* TiRhCu$_{2}$ (100) [I4/mmm], 7.1 Å thick layer: rVV10 (remark: doubtful: it includes the strain energy of another functional's geometry) surface energy 2.20 J/m²
* Co$_{2}$Pt$_{3}$Ni$_{4}$ (100) [C2/m], 10.4 Å thick layer: EAM (force field) surface energy 2.45 J/m²
* FeNi$_{6}$ (100) [I4/mmm], 3.7 Å thick layer: EAM (force field) surface energy 2.04 J/m²
* CdHg$_{4}$SSe$_{4}$ (010) [Imm2], 4.3 Å thick layer: r²SCAN+D4 surface energy 0.27 J/m²
* Pt$_{4}$NiAg (101) [P4/mmm], 10.7 Å thick layer: HSE06 (remark: doubtful: it includes the strain energy of another functional's geometry) surface energy 1.52 J/m²
* Cd$_{5}$S$_{3}$SeTe (100) [Imm2], 6.4 Å thick layer: r²SCAN+SOC (remark: doubtful: it includes the strain energy of another functional's geometry) surface energy 0.41 J/m²
* BaPd$_{2}$Ga (100) [Pmmn], 8.7 Å thick layer: HSE06 (remark: doubtful: it includes the strain energy of another functional's geometry) surface energy 0.81 J/m²
* Cd$_{2}$SnGeAs$_{4}$ (100) [I$\bar{4}$2m], 8.8 Å thick layer: PET-OMat-S (machine-learned potential) surface energy 0.52 J/m²
* Mn$_{4}$CuS$_{8}$ (001) [F$\bar{4}$3m], 13.8 Å thick layer: PBEsol (remark: not the ground state; doubtful) surface energy 0.13 J/m²
* YFe4Sn6 [I-42m], (001) surface, 4.7 Å film: HSE06 (remark: doubtful: it includes the strain energy of another functional's geometry) surface energy 0.66 J/m²
* CaMg$_{5}$Ag$_{2}$ (010) [Immm], 4.3 Å thick layer: r²SCAN surface energy 0.81 J/m²
* Cd$_{2}$Zn$_{3}$SSe$_{4}$ (100) [C2], 9.1 Å thick layer: PBEsol surface energy 0.71 J/m²
* Pt$_{5}$Ni (10$\bar{1}$0) [P$\bar{6}$2m], 8.1 Å thick layer: HISS (remark: doubtful: it includes the strain energy of another functional's geometry) surface energy 1.87 J/m²
* VRu$_{2}$Zn (110) [Fm$\bar{3}$m], 8.4 Å thick layer: HSE06 (remark: doubtful: it includes the strain energy of another functional's geometry) surface energy 2.46 J/m²
* RhPt$_{3}$ (110) [P4/mmm], 5.8 Å thick layer: r²SCAN surface energy 2.17 J/m²
* Mo$_{4}$Rh$_{5}$Zn (101) [P4/mmm], 10.8 Å thick layer: HISS (remark: doubtful: it includes the strain energy of another functional's geometry) surface energy 2.92 J/m²
* MgZn3S3Se [P3m1], (11-20) surface, 9.7 Å film: r²SCAN surface energy 0.50 J/m²
* PdAu$_{3}$Sn$_{6}$ (11$\bar{2}$0) [P3m1], 4.5 Å thick layer: HSE06 (remark: doubtful: it includes the strain energy of another functional's geometry) surface energy 0.60 J/m²
* Co$_{5}$InAl$_{4}$ (101) [P4/mmm], 11.1 Å thick layer: PET-OMat-S (machine-learned potential) surface energy 2.23 J/m²
* Nb2CrMn [Fm-3m], (110) surface, 4.3 Å film: LDA (remark: doubtful: it includes the strain energy of another functional's geometry) surface energy 3.02 J/m²
* Cu$_{2}$CoBr$_{4}$ (101) [I$\bar{4}$2m], 9.9 Å thick layer: r²SCAN surface energy 0.13 J/m²
* Sr$_{4}$PbS$_{5}$ (110) [I4/m], 20.0 Å thick layer: r²SCAN surface energy 0.71 J/m²
* NbRh [P4/mmm], (101) surface, 11.4 Å film: r²SCAN (remark: doubtful: the cells may differ in a second way, such as a distortion that only some of them made, so their differences needn't come from the stated change) surface energy 2.25 J/m²
* Pd$_{2}$Cu (001) [I4/mmm], 11.0 Å thick layer: PBEsol surface energy 1.88 J/m²
* AlP3 [R-3m], (0001) surface, 9.1 Å film: r²SCAN surface energy 0.28 J/m²
* HfNb2Sn [P21/m], (010) surface, 7.2 Å film: r²SCAN+D3(BJ)+SOC (remark: doubtful: it includes the strain energy of another functional's geometry) surface energy 2.43 J/m²
* MgPdGa (100) [Pnma], 8.7 Å thick layer: HSEsol (remark: doubtful: it includes the strain energy of another functional's geometry) surface energy 1.28 J/m²
* In$_{3}$AlAs$_{4}$ (11$\bar{2}$0) [P3m1], 6.3 Å thick layer: r²SCAN+rVV10 surface energy 0.69 J/m²
* Sr3In4Al2 [C2/m], (010) surface, 7.3 Å film: HSE06 (remark: doubtful: it includes the strain energy of another functional's geometry) surface energy 0.76 J/m²
* IrCo$_{4}$Ag$_{3}$ (11$\bar{2}$0) [P3m1], 4.0 Å thick layer: r²SCAN+rVV10 (remark: doubtful: it includes the strain energy of another functional's geometry) surface energy 2.01 J/m²
* Sr$_{2}$IrZn (11$\bar{2}$0) [R3m], 6.5 Å thick layer: PBEsol surface energy 0.80 J/m²
* NaBaAgSnSe$_{4}$ (100) [I$\bar{4}$], 7.4 Å thick layer: optB88-vdW (remark: doubtful: it includes the strain energy of another functional's geometry) surface energy 0.37 J/m²